crystal; space group; measured; theory; result
Br2CLu2; R-3m; -; HSE06; calculated smallest direct gap 1.84 eV
Ca2Li6O6Sr; R-3; -; HSE06; calculated smallest direct gap 6.35 eV
NNbS; P21/m; -; r2SCAN+rVV10; calculated smallest direct gap 0.63 eV
Hg3O6Te; Ia-3; -; HSE06; "calculated smallest direct gap 2.54 eV; bandgap calculated with spin–orbit coupling (SOC) 2.53 eV"
IKO3; R3; IKO3 (P1): optical gap = 4.02 eV (single crystal, 298 K, optical absorption edge); HSE06; calculated smallest direct gap 4.13 eV
Br2HgI4Tl4; P4/mnc; -; r²SCAN; calculated smallest direct gap 1.71 eV
Cu3KNa2P2; R-3m; -; HSE06; calculated smallest direct gap 1.28 eV
Cl4KTl; I41/a; -; HSE06; calculated smallest direct gap 3.65 eV